At the r2SCAN meta-GGA level, CuAuSi in Fmmm, orthorhombic shows a copper 3d occupation number per atom of 9.7, a band center ε_3d − E_F of occupied Cu states of -3.84 eV, a gold 5d occupation number per atom of 9.6, a band center ε_5d − E_F of occupied Au states of -5.32 eV, a silicon 3p occupation number per atom of 3.2 and a band center ε_3p − E_F of occupied Si states of -4.58 eV.